DFT results

Q: What does BEEF-vdW give for W at the Bi position in Sc4BiTe2Se (P2/m) (1 in 4)?
A: The density of electronic states g(E) within roughly 0.4 eV on either side of the Fermi level is 0.631 states/eV per atom.

Q: What does r2SCAN+SOC give for Ag at the Mo position in MAX-phase Mo2GaC (25% Ag)?
A: The density of electronic states g(E) within roughly 0.4 eV on either side of the Fermi level is 0.569 states/eV per atom.

Task: estimate the DFT-PBEsol result for a neutral Al vacancy in Ti4AlSiN2 (P-6m2) (32-atom cell).
Answer: density of electronic states g(E) within roughly 0.4 eV on either side of the Fermi level 0.552 states/eV per atom

Task: estimate the DFT (r2SCAN) result for Zn at the Ge position in Cu5Ge (R32) (1 in 4).
Answer: density of electronic states g(E) within roughly 0.4 eV on either side of the Fermi level 0.270 states/eV per atom

Task: estimate the r2SCAN-L result for Si at the Cu position in CsCl-type PdCu (12.5% Si).
Answer: density of electronic states g(E) within roughly 0.4 eV on either side of the Fermi level 0.304 states/eV per atom

Task: estimate the DFT-PBEsol result for Zr at the Nb position (6-fold site) in CaNb3O6 (Immm) (1 in 12).
Answer: density of electronic states g(E) within roughly 0.4 eV on either side of the Fermi level 0.367 states/eV per atom

Q: What does DFT (r2SCAN) give for the neutral Ag self-interstitial in CaAu4Ag2 (I4/mmm) (28-atom cell)?
A: The density of electronic states g(E) within roughly 0.4 eV on either side of the Fermi level is 0.284 states/eV per atom.

Task: estimate the DFT (r2SCAN) result for Zr at the Au position in A15 Nb3Au (6.25% Zr).
Answer: density of electronic states g(E) within roughly 0.4 eV on either side of the Fermi level 1.092 states/eV per atom

Q: What does DFT (r2SCAN) give for N at the C position (site 2 of 3) in Ti4VAl2C3 (R3m) (1 in 12)?
A: The density of electronic states g(E) within roughly 0.4 eV on either side of the Fermi level is 0.382 states/eV per atom.

Q: What does hybrid DFT (HSE06) give for Ag at the Rh position in RhCu2 (P-3m1) (1 in 9)?
A: The density of electronic states g(E) within roughly 0.4 eV on either side of the Fermi level is 0.395 states/eV per atom.

Task: estimate the hybrid DFT (HSE06) result for Li at the Pt position in Pt2B (P63/mmc) (6.25% Li).
Answer: density of electronic states g(E) within roughly 0.4 eV on either side of the Fermi level 0.344 states/eV per atom

Q: What does AM05 give for Co3Ag2Al3 (C2)?
A: The density of electronic states g(E) within roughly 0.4 eV on either side of the Fermi level is 0.946 states/eV per atom, the spin polarization around the Fermi energy is -55.26 % and the largest atomic spin magnetic moment is 1.300 μ_B.

Task: estimate the DFT (r2SCAN) result for Li at the Zn position in SrAu3Zn2 (P6/mmm) (25% Li) (remark: doubtful).
Answer: density of electronic states g(E) within roughly 0.4 eV on either side of the Fermi level 0.346 states/eV per atom

Task: estimate the HSEsol result for S at the O position in Hf2Zr2C3O (R-3m) (1 in 4).
Answer: density of electronic states g(E) within roughly 0.4 eV on either side of the Fermi level 0.257 states/eV per atom

Q: What does HISS give for Sc at the Y position in BaY2S3 (P-3m1) (1 in 8)?
A: The density of electronic states g(E) within roughly 0.4 eV on either side of the Fermi level is 0.328 states/eV per atom.

Task: estimate the optB86b-vdW result for TiRuNiAl (F-43m).
Answer: density of electronic states g(E) within roughly 0.4 eV on either side of the Fermi level 0.697 states/eV per atom

Task: estimate the hybrid DFT (HSE06) result for Zn substituting for Ge in A15 Nb3Ge (Pm-3n) (1 in 8) (remark: doubtful: the cell isn't fully relaxed).
Answer: density of electronic states g(E) within roughly 0.4 eV on either side of the Fermi level 0.906 states/eV per atom

Task: estimate the rVV10 result for a neutral S-on-Mo antisite (site 1 of 2) in WMo2SnS8 (P3m1) (36-atom cell).
Answer: density of electronic states g(E) within roughly 0.4 eV on either side of the Fermi level 0.161 states/eV per atom

Q: What does DFT-PBEsol give for neutral In on the Pd site in Y2Rh3PdIn2 (P3m1) (32-atom cell)?
A: The density of electronic states g(E) within roughly 0.4 eV on either side of the Fermi level is 0.594 states/eV per atom.

Task: estimate the DFT-PBEsol result for S substituting for Te (site 1 of 2) in Y8Bi3SbTe4 (R-3m) (1 in 8).
Answer: density of electronic states g(E) within roughly 0.4 eV on either side of the Fermi level 0.412 states/eV per atom

Task: estimate the SCAN+rVV10 result for Cr8N (P42/mnm) (remark: doubtful: the cells may be in different spin or electronic states, so their differences needn't come from the stated change).
Answer: density of electronic states g(E) within roughly 0.4 eV on either side of the Fermi level 0.865 states/eV per atom

Task: estimate the r2SCAN+rVV10 result for Ni at the Pt position in TiTaPtAl3 (Amm2) (1 in 6).
Answer: density of electronic states g(E) within roughly 0.4 eV on either side of the Fermi level 0.459 states/eV per atom

Q: What does WC give for Cu at the Co position in inverse Heusler Fe2CoGe (25% Cu)?
A: The density of electronic states g(E) within roughly 0.4 eV on either side of the Fermi level is 0.655 states/eV per atom, the spin polarization around the Fermi energy is -15.29 %, the total magnetic moment per cell is 19.4 μ_B and the largest atomic spin magnetic moment is 2.489 μ_B.

Task: estimate the hybrid DFT (HSE06) result for Ge substituting for Ga in LaGaAl (P63/mmc) (1 in 8).
Answer: density of electronic states g(E) within roughly 0.4 eV on either side of the Fermi level 0.425 states/eV per atom